Computed values

short-circuited thin-film capacitor of (001)-oriented P4mm PbTiO3 contacted by the SrO planes of two SrRuO3(001) electrodes, 17 cation layers, TiO2-terminated, -3% biaxial strain, cubic perovskite SrRuO3 strained to match the film, abrupt interfaces, single domain, layers numbered from the interface the polarization points away from; r2SCAN+rVV10 (remark: not checked against measurements); out-of-plane polar cation-anion offset in cation plane 7: 0.39 Å; out-of-plane polar cation-anion offset in cation plane 8: 0.48 Å; out-of-plane polar cation-anion offset in cation plane 9: 0.39 Å; out-of-plane polar cation-anion offset in cation plane 10: 0.48 Å; out-of-plane polar cation-anion offset in cation plane 11: 0.39 Å; out-of-plane polar cation-anion offset in cation plane 12: 0.48 Å
one gold atom on an unsupported 1T-phase PtSe2 monolayer with one selenium vacancy on the upper side; HSE06+rVV10 on r2SCAN+rVV10 geometries (remark: the same calculation in r2SCAN+rVV10 missed its lab check); binding energy (at its deepest site, against the free atom, positive if bound): 3.46 eV; energy relative to the free atom (at the transition state for passing through): -0.77 eV; energy relative to an adatom on the pristine sheet (at its deepest site): -2.10 eV; energy relative to an adatom on the pristine sheet (at the transition state for passing through): 0.59 eV